r2SCAN predicts that hexagonal SrCaNI [P-6m2] has a formation energy per atom of -1.41 eV/atom.
PET-OMAD-S (machine-learned potential) predicts that tetragonal Ti3Pt3Ge2C [I-4m2] has a formation energy per atom of -0.38 eV/atom.
HSE06 predicts that rhombohedral La2NiSn [R3m] has a formation energy per atom of -0.47 eV/atom.
WC predicts that tetragonal YPt5Te [P4/mmm] has a formation energy per atom of -0.53 eV/atom.
MS2 predicts that tetragonal TaAu [P4/nmm] has a formation energy per atom of -0.12 eV/atom.
PET-OMAD-S (machine-learned potential) gives tetragonal Ag2AlGaS4 [I-4] a formation energy per atom of -0.64 eV/atom.
MACE-MPA-0 (machine-learned potential) gives monoclinic In4Al2NSb5 [Pm] a formation energy per atom of 0.00 eV/atom.
LDA gives cubic NbAlCo4 [F-43m] (remark: doubtful: it includes the strain energy of another functional's geometry) a formation energy per atom of -0.32 eV/atom.
MS-B86bl gives trigonal Hf3ZrSn2C2 [P3m1] (remark: doubtful: it includes the strain energy of another functional's geometry) a formation energy per atom of -0.85 eV/atom.
PBEsol gives beta-divanadium nitride [P-31m] a formation energy per atom of -1.12 eV/atom. In the lab, V2N (P-31m) shows a formation enthalpy of -264.5 kJ/mol (298 K).
PET-OMAD-S (machine-learned potential) predicts that monoclinic CdZnSeTe [Cc] has a formation energy per atom of -0.49 eV/atom.
HSE06 predicts that cubic Ba2IrPdO6 [Fm-3m] (remark: not the ground state; doubtful: it includes the strain energy of another functional's geometry) has a formation energy per atom of -1.50 eV/atom.